- bare Ru(0001), reaction HfCp(NMe2)3 → C11H22HfN3* + H* (by C-H scission; HfCp(NMe2)3 = (cyclopentadienyl)tris(dimethylamido)hafnium) at a full inhibitor layer of N,N-dimethylaniline (bound by PhNMe2 → C8H10N* + ½ H2; 1.9 per nm²), less one molecule per cell,, 1.57 nm² cell: rev-vdW-DF2//r²SCAN+rVV10 (remark: not checked against measurements) E_TS relative to the separated reactants -1.03 eV, activation barrier relative to the adsorbed state 0.09 eV, ΔE‡ shift of the TS level by the inhibitor (inhibited − uninhibited, best site on each) 1.30 eV, energy change of reaction from isolated reactants to adsorbed products -1.80 eV
- a-SiO2 with a surface OH coverage of 4.1 per nm², reaction O-[C3H9Si]* + TaCl5 → O-TaCl4* + [C3H9Si]Cl at a full inhibitor layer of (dimethylamino)trimethylsilane (bound by SiMe3(NMe2) + H* → SiC3H9* + C2H7N; 2.8 per nm²), less one molecule per cell,, slab cell with a surface area of 1.45 nm²: r²SCAN+rVV10 (remark: not checked against measurements; one patch of a glass that a learned potential made; the slab has a lower form) E_TS relative to the separated reactants 0.92 eV, activation barrier relative to the adsorbed state 1.77 eV, energy change of reaction from isolated reactants to adsorbed products -0.22 eV, ΔE, separated reactants → separated products -0.48 eV
- amorphous Si3N4 with 4.3 NH2 and 4.3 NH per nm², reaction N-H* + Hf(NMe2)4 → N-Hf(NMe2)3* + HNMe2 (Hf(NMe2)4 = tetrakis(dimethylamido)hafnium) at a full inhibitor layer of butanoic acid (bound by nPrCOOH + NH2* → C4H7O2* + NH3; 4.3 per nm²), less one molecule per cell,, 1.16 nm² cell: rev-vdW-DF2//r²SCAN+rVV10 (remark: not checked against measurements; an unconfirmed saddle; its edge-sharing tetrahedra may be unusually reactive; one patch of a glass that a learned potential made; the slab has a lower form) E_TS relative to the separated reactants 1.55 eV, activation barrier relative to the adsorbed state 2.21 eV, ΔE‡ shift of the TS level by the inhibitor (inhibited − uninhibited, best site on each) 2.18 eV
- bare (110) face of tungsten, reaction AlMe2(OiPr) → AlC4H10O* + CH3* (AlMe2(OiPr) = isopropoxodimethylaluminium) at a full inhibitor layer of acetylacetone (enol) (bound by Hacac → C5H7O2* + ½ H2; 2.7 per nm²), less one molecule per cell,, slab cell with a surface area of 1.48 nm²: r²SCAN+rVV10 (remark: not checked against measurements; from a constrained structure, not a true saddle) E_TS relative to the separated reactants -2.62 eV, ΔE‡ shift of the TS level by the inhibitor (inhibited − uninhibited, best site on each) 0.36 eV
- amorphous Al2O3 with 7.2 OH per nm², reaction O-H* + WCl5 → O-WCl4* + HCl at a full inhibitor layer of acetic acid (bound by AcOH + OH* → C2H3O2* + H2O; 5.4 per nm²), 1.11 nm² cell: r²SCAN+rVV10 (remark: not checked against measurements; a surface atom is drawn up, over an unknown barrier; an unconfirmed saddle; one patch of a glass that a learned potential made; other bonds change too; the reference layer relaxed to a lower form; the slab has a lower form) E_TS relative to the separated reactants 1.52 eV, activation barrier relative to the adsorbed state 2.98 eV, ΔE‡ shift of the TS level by the inhibitor (inhibited − uninhibited, best site on each) 2.93 eV
- bare TiN(100) slab, reaction [C2H3O2]* + Ru(dmbd)(CO)3 → [C2H3O2]Ru(dmbd)(CO)2* + CO (Ru(dmbd)(CO)3 = tricarbonyl(2,3-dimethylbutadiene)ruthenium) at a full inhibitor layer of acetic acid (bound by AcOH → C2H3O2* + ½ H2; 5.6 per nm²), slab cell with a surface area of 1.78 nm²: rev-vdW-DF2//r²SCAN+rVV10 (remark: not checked against measurements; from a constrained structure, not a true saddle) E_TS relative to the separated reactants 4.12 eV
- a-HfO2 with a surface OH coverage of 6.7 per nm², reaction O-H* + HfCp2Cl2 → O-Hf(C5H5)2Cl* + HCl (HfCp2Cl2 = dichlorobis(cyclopentadienyl)hafnium) at a full inhibitor layer of butanethiol (bound by BuSH + OH* → C4H9S* + H2O; 3.3 per nm²), less one molecule per cell,, slab cell with a surface area of 1.19 nm²: r²SCAN+rVV10 (remark: not checked against measurements; from a constrained structure, not a true saddle; one patch of a glass that a learned potential made) E_TS relative to the separated reactants -0.75 eV, activation barrier relative to the adsorbed state 0.08 eV, ΔE‡ shift of the TS level by the inhibitor (inhibited − uninhibited, best site on each) -0.20 eV